Sc6SiSe5 in C2/m, (131) surface by r2SCAN (remark: on (131), next to Sc and Si) => r2SCAN activation energy for dissociation of adsorbed H2 0.57 eV, r2SCAN activation energy for H2 dissociation from the gas phase 0.351 eV, final-state energy for H2 dissociation onto adjacent sites (r2SCAN) 0.29 eV, E_TS for H2 dissociation in r2SCAN 0.35 eV